DFT results

SiTe (space group Cmc21)
functional: HSE
calculated band gap: 0.99 eV
observed: SiTe (amorphous): optical gap 1.24 eV (mobility edge to mobility edge transition, pump-probe reflectivity)

Al1 P1 Se1 Zn1 (space group Pca2₁)
functional: HSE
calculated band gap: 3.14 eV